First-principles data

| compound | space group | method | remark | reciprocal of the direction-averaged inverse hole effective mass [m₀] |
|---|---|---|---|---|
| Be₂ClGaN₂ | #187 | MS2 | doubtful | 0.763 |